| formula | system | functional | remark | quadrupole coupling C_Q of ¹⁷O [MHz] | field-gradient asymmetry η |
|---|---|---|---|---|---|
| InGaZnO₄ (amorphous, quench rate = 3 K/ps) | O atom (bonded to 1 In and 2 Ga at 1.84 to 2.24 Å), defect-free quenched configuration #3 | r²SCAN | such values missed their lab check; a learned potential made the glass | 4.16 | 0.16 |